Calculated properties

Formula & Space group & Case & Method & Remark & Result \\
\hline
Co & Fm-3m & C-H pair (interstitial C and interstitial H), 108-site supercell, 2.54 Å apart, sharing 2 host neighbours, C beside 6 Co, H beside 6 Co & PBEsol on rescaled r2SCAN geometries & not checked against measurements & pair binding energy (positive when binding is favorable) 0.015 eV \\
hexagonal ruthenium metal & P63/mmc, No. 194 & substitutional Ti-S pair (both on Ru sites), supercell of 96 sites, pair distance 3.26 Å, ideal sites 3.79 Å apart, 4 shared host neighbours & PBEsol on rescaled r2SCAN geometries & the same calculation in r2SCAN missed its lab check on indium's pairs in Cu and Ag; may not be converged with the k-mesh & pair binding energy (positive when binding is favorable) 0.015 eV \\
cubic copper & Fm-3m, No. 225 & interstitial N paired with Rh substituting for Cu, supercell size: 108 sites & PBEsol on rescaled r2SCAN geometries & not checked against measurements & Eb of the most stable configuration found (Eb > 0 for attraction) 0.160 eV \\
cubic molybdenum & Im-3m, No. 229 & complex of an interstitial N atom and a substitutional S_Mo defect, pair at 2.40 Å in a cell of 108 lattice sites, no bridging host atoms, 5 Mo in the first shell of N & PBEsol on rescaled r2SCAN geometries & not checked against measurements; the interaction reaches far, so further shells and periodic images may matter & pair binding energy (positive when binding is favorable) 0.993 eV \\